According to r2SCAN+rVV10, a 5-layer stack of BN in Ab Bc Ab Bc Ca stacking (sites lettered from the bottom, anions in capitals) (remark: not checked against measurements) has an interlayer binding energy per unit area per interface of 21.53 meV/Å².
At the r2SCAN+rVV10 level, a 5-layer stack of WSe2 in AbA BcB CaC BcB AbA stacking (sites lettered from the bottom, anions in capitals) (remark: not checked against measurements) shows an interlayer binding energy per unit area per interface of 21.88 meV/Å².
At the LDA level, a 5-monolayer-thick MoS2 film stacked AbA/BcB/AbA/BaB/AcA from bottom to top (sites lettered from the bottom, anions in capitals) (remark: not checked against measurements; the LDA lacks long-range dispersion) shows an interlayer binding energy per unit area per interface of 12.66 meV/Å².
At the r2SCAN+rVV10 level, a 4-layer stack of H-MoTe2 in AbA BcB CaC AcA stacking (sites lettered from the bottom, anions in capitals) (remark: not checked against measurements) shows an interlayer binding energy per unit area per interface of 21.96 meV/Å², a potential step (top vacuum minus bottom vacuum) of -105.1 mV and an OOP 2D polarization (positive when pointing up) of -0.931 pC/m.